HSE06+D3(BJ) gives interstitial O near the interface of amorphous HfO2 on monolayer WS2 (3.7 Å into the amorphous HfO2 from interface 2, bonded to 2 Hf at charge 0, bonded to 4 Hf at charge -2) (remark: one site in one model; shallow levels aren't counted; includes a wider rearrangement of the stack; the defect moves or rebonds away from this site; its depth differs with its charge) an equilibrium charge state at E_F = E_VBM of monolayer WS2 of 0.00 e and a charge state with the lowest formation energy for E_F at the CBM of ML WS2 of -2 e.